First-principles data

Task: estimate the HSE06 result for F occupying the oxygen site in a-InGaZnO₄ cooled from the melt at 270 K/ps (at an O site originally bonded to Ga at 1.84 Å, Zn at 1.98 Å, Zn at 2.15 Å, In at 2.20 Å) (remark: a learned potential made the glass; not checked against measurements; one site in one model).
Answer: trap depth E_c − E_t (−/+) -0.40 eV

Q: What does r2SCAN+rVV10 with HSE06 band edges give for vanadium (V, which isn't a vacancy) on W's site in 2H-WSe2 [P63/mmc] (in the growth that favours it most, with chemical potentials relative to the elements of -2.57 eV for V and -1.82 eV for W) (remark: not converged with the cell's size; not checked against measurements)?
A: The defect formation energy ΔH_D,q (q = 0, E_F = E_V) is 0.35 eV.

Q: What does HSE06 on r2SCAN geometries give for an In atom (neighbours O at 2.10, 2.10, 2.12, 2.18 and 2.25 Å; H at 2.44 Å; nearest metal Ga at 3.25 Å; 2.44 Å from the defect) at interstitial H (charge 0; as H on metal; nearest metals Zn at 1.8 Å, In at 2.4 Å, Ga at 2.7 Å, In at 3.0 Å and Ga at 3.1 Å) in amorphous In-Ga-Zn-O (In:Ga:Zn = 10:1:1) (remark: a learned potential made the glass; this form is never the stable one in HSE06)?
A: The s-projected atomic spin population (PAW sphere) is -0.005 electrons, the p-projected spin density integrated over the atomic PAW sphere is -0.004 electrons and the spin-up minus spin-down d occupation in the atom's PAW sphere is 0.002 electrons.

Task: estimate the DD-r2SCAN result for a substitutional cobalt atom in c-silicon (net spin 1 μB at charge 0 and 2 μB at charge -1) (remark: may be a broken-symmetry spin state; from an extrapolated curve; such barriers missed their lab check, and real ones can be far lower).
Answer: classical electron-capture energy barrier from the crossing of the configuration-coordinate curves, initial charge 0 0.45 eV and ΔE_b for hole capture, q = -1 (classical, from potential energy curves along the configuration coordinate) 0.51 eV

Task: estimate the RPBE//r2SCAN+rVV10 result for the reaction O-AlMe(OiPr)* + H2O → O-Al(OH)(OiPr)* + CH4 (co-reactant's ligand exchange; following O-H* + AlMe2(OiPr) → O-AlMe(OiPr)* + CH4; the grafted Al is bonded to one O and one OH of the surface) on α-cristobalite SiO₂(101) with 4.9 single Si-OH groups per nm² (1.63 nm² cell) (remark: r2SCAN+rVV10 missed its lab check on barriers; a lower path may exist).
Answer: activation energy from the adsorbed state 1.19 eV, transition state energy with respect to the isolated reactants 0.72 eV and reverse activation energy from the adsorbed products 1.99 eV

Q: What does RPBE give for the Σ75 (7-51)[11-2] symmetric tilt grain boundary in bcc Mo (remark: the same calculation in r2SCAN missed its lab check)?
A: The specific grain boundary energy is 1.848 J m-2.

Q: What does r2SCAN with HSE06 band edges give for Cu on Si's site in Si2ON2 [Cmc21] (in the growth that favours it most, with chemical potentials relative to the elements of 0 eV for Cu and -1.69 eV for Si) (remark: not checked against measurements)?
A: The defect formation energy ΔH_D,q (q = +1, E_F = E_V) is 6.41 eV, the defect formation energy ΔH_D,q (q = 0, E_F = E_V) is 6.90 eV, the defect formation energy ΔH_D,q (q = -1, E_F = E_V) is 8.58 eV, the defect formation energy ΔH_D,q (q = -2, E_F = E_V) is 11.72 eV and the defect formation enthalpy with the Fermi energy at midgap is 5.10 eV.

Q: What does ωB97M-V without VV10//ωB97X-D3(BJ) give for gaseous Si(NH2)(OMe)2 (name: amidodimethoxosilicon) (remark: not checked against measurements)?
A: The mean static electronic polarisability is 10.9 Å3.